First-principles data

Crystal; System; Functional; Remark; Result
OH-terminated amorphous HfO2 (6.7 OH nm⁻²); SiH3Cl adsorbed, slab cell with a surface area of 1.19 nm²; transition-state theory on HSE06-D3(BJ)//r²SCAN+rVV10; "not checked against measurements; one patch of a glass that a learned potential made"; "Arrhenius activation energy of molecular desorption (250 °C) 0.72 eV; log10 of the rate constant of molecular desorption in s⁻¹ (150 °C) 8.5; log10 of the rate constant of molecular desorption in s⁻¹ (250 °C) 10.2; log10 of the rate constant of molecular desorption in s⁻¹ (350 °C) 11.3; log10 of the rate constant of molecular desorption in s⁻¹ (450 °C) 12.1"
bare TiN(100) surface; "reaction ZnEt2 → ZnEt* + Et* (ZnEt2 = diethylzinc) at a full inhibitor layer of aniline (bound by aniline → C6H6N* + ½ H2; 4.5 per nm²), at a gas pressure of 10 Pa, in a 1.78 nm² simulation cell"; transition-state theory on r²SCAN+rVV10; "not checked against measurements; with estimated vibrations"; "log10 of the prefactor of the reaction from the adsorbed state in s⁻¹ (250 °C) 13.3; log10 of the rate constant of the reaction from the adsorbed state in s⁻¹ (250 °C) -3.1"